First-principles data

Formula  Theory  Remark  Result
Ni3P(100) (I-4)/GeO2(100) (P42/mnm)  r²SCAN+rVV10 with HSE06 band edges  this method failed a lab check: a barrier's change between two metals on one substrate  n-type barrier height -0.04 eV; p-type barrier height 3.79 eV
amorphous Ti0.6Ga0.4O1.8/InSb insulator-semiconductor interface  r²SCAN with hybrid band edges  a learned potential made the glass; this method failed its lab check  Ec(insulator) - Ec(semiconductor) 1.999 eV; Ev(semiconductor) - Ev(insulator) 3.141 eV
Ir(100) (Fm-3m)/NiO(100) (Fm-3m)  r²SCAN+rVV10 with HSE06 band edges  this method failed a lab check: a barrier's change between two metals on one substrate  n-type barrier height 2.81 eV; p-type barrier height 1.82 eV
Ni2Si on Si(110), with segregated In  r²SCAN with HSE06 band edges  this method failed its lab check  n-type barrier height 0.40 eV; p-type barrier height 0.72 eV
Ti3InN(100) (Pm-3m)/SnO(001) (P4/nmm)  r²SCAN+rVV10 with HSE06 band edges  this method failed a lab check: a barrier's change between two metals on one substrate  n-type barrier height -0.25 eV; p-type barrier height 0.50 eV
CaGe contact on GaN(10-10)  r²SCAN with HSE06 band edges  this method failed its lab check  n-type barrier height 0.63 eV; p-type barrier height 2.53 eV
TaIr3 on 4H-SiC(0001)  r²SCAN with HSE06 band edges  this method failed its lab check  n-type barrier height 1.93 eV; p-type barrier height 1.21 eV
Ti(10-10) (P63/mmc)/MgF2(100) (P42/mnm)  r²SCAN+rVV10 with HSE06 band edges  this method failed a lab check: a barrier's change between two metals on one substrate  n-type barrier height 2.39 eV; p-type barrier height 7.24 eV
TiN(001)/thortveitite-type Y2Si2O7(110) interface  r²SCAN+rVV10 with HSE06 band edges  -  n-type barrier height 1.82 eV
Mo3Si on Si(110), with segregated Ca  r²SCAN with HSE06 band edges  this method failed its lab check  n-type barrier height 0.39 eV; p-type barrier height 0.73 eV
P63/mmc Cr2AlC(0001) on P4/nmm TmOI(001)  r²SCAN+rVV10 with HSE06 band edges  this method failed a lab check: a barrier's change between two metals on one substrate; 4f levels left out  n-type barrier height 0.57 eV; p-type barrier height 3.45 eV
Au(001)/zinc blende-type BP(110) interface  r²SCAN+rVV10 with HSE06 band edges  -  n-type barrier height 1.31 eV
amorphous Ta0.7Y0.3O2.2/SiGe insulator-semiconductor interface  r²SCAN with hybrid band edges  a learned potential made the glass; this method failed its lab check  Ec(insulator) - Ec(semiconductor) 1.37 eV; Ev(semiconductor) - Ev(insulator) 3.604 eV
AuSn4(010) (Ccce)/PdS(001) (P42/m)  r²SCAN+rVV10 with HSE06 band edges  this method failed a lab check: a barrier's change between two metals on one substrate  n-type barrier height -0.12 eV; p-type barrier height 1.00 eV
NiSi2 contact on Si(110), with Li segregation  r²SCAN with HSE06 band edges  this method failed its lab check  n-type barrier height 0.43 eV; p-type barrier height 0.69 eV
YGe3(010) (Cmcm)/Sb2Se3(100) (Pnma)  r²SCAN+rVV10 with HSE06 band edges  this method failed a lab check: a barrier's change between two metals on one substrate  n-type barrier height 0.74 eV; p-type barrier height 0.60 eV